Computed values

monoclinic Al₂TiI₆Br₂ (space group C2/m) by hybrid DFT (HSE06) => largest sphere-integrated Ti moment magnitude 1.63 Bohr magnetons
monoclinic chromium rhodium bromide (CrRhBr₆) (space group C2) by hybrid DFT (HSE06) => largest sphere-integrated Cr moment magnitude 2.91 Bohr magnetons